- reaction Ir(acac)(CO)2* → Ir(CH3C(O)CC(CH3)O)(CO)2* + H* on Ir(111) precovered with 5.0 O per nm², 1.61 nm² cell, acac: acetylacetonate: r2SCAN+rVV10//rev-vdW-DF2 (remark: the same calculation in rev-vdW-DF2 missed its lab check on clean surfaces' barriers; the clean surface's cell may differ in width) energy of the transition state less that on the clean surface, both relative to the gas 0.74 eV
- CO₂(a) → CO(a) + O(a) on the Ru(0001) surface with a preadsorbed oxygen density of 11.8 atoms/nm², 1.02 nm² of surface per periodic cell: rev-vdW-DF2 (remark: this method missed its lab check on clean surfaces' barriers; it binds differently on the clean surface) energy of the transition state less that on the clean surface, both relative to the gas 1.37 eV
- MoCl₂(a) → MoCl(a) + Cl(a) on the Mo(110) surface with a preadsorbed chlorine density of 7.1 atoms/nm², 1.12 nm² of surface per periodic cell: RPBE//rev-vdW-DF2 (remark: the saddle has no imaginary mode on a rigid slab; the layer rearranges into a higher form than its reference, and a lower one may exist) energy of the transition state less that on the clean surface, both relative to the gas 2.48 eV
- surface reaction CH₃OH(ads) + Cl(ads) → CH₃O(ads) + HCl(ads) on Rh(111) bearing 6.0 preadsorbed Cl per nm², 1.01 nm² of surface per periodic cell: optB88-vdW//rev-vdW-DF2 (remark: the same calculation in rev-vdW-DF2 missed its lab check on clean surfaces' barriers; the clean surface's value is doubtful) energy of the transition state less that on the clean surface, both relative to the gas 0.47 eV